Q: What does GGA-PBEsol give for ordered Mg$_{0.25}$Cd$_{0.5}$Zn$_{0.25}$O (R3m)?
A: The polycrystalline shear modulus in the Voigt-Reuss-Hill approximation is 26.12 GPa, the modulus of elasticity (Hill average) is 72.73 GPa, the elastic stiffness coefficient c$_{11}$ is 150.0 GPa, the elastic stiffness coefficient c$_{12}$ is 84.12 GPa and the elastic stiffness coefficient c$_{13}$ is 87.15 GPa.

Task: estimate the PET-OMat-S (machine-learned potential) result for Zr$_4$NbN$_5$ (zirconium niobium nitride) (Immm).
Answer: polycrystalline shear modulus in the Voigt-Reuss-Hill approximation 119.3 GPa, modulus of elasticity (Hill average) 308.7 GPa, ν (Hill average) 0.293, polycrystalline longitudinal sound velocity 7.445 km/s, polycrystalline shear wave velocity 4.025 km/s and Debye temperature from elastic constants 585.8 K